DFT results

With PBEsol, we obtain for ZnCoFe (P6₃/mmc, No. 194) a density of states within about 0.2 eV of the Fermi energy of 0.896 states/eV per atom, a spin polarization P close to the Fermi level of -50.92 % and a maximum atom-resolved spin moment of 2.476 μ_B. With HSE06, we obtain for Hf₂Ge (I4/mcm, No. 140) (+0.5% strain applied along the [001] axis) (remark: doubtful) a density of states within about 0.2 eV of the Fermi energy of 0.352 states/eV per atom.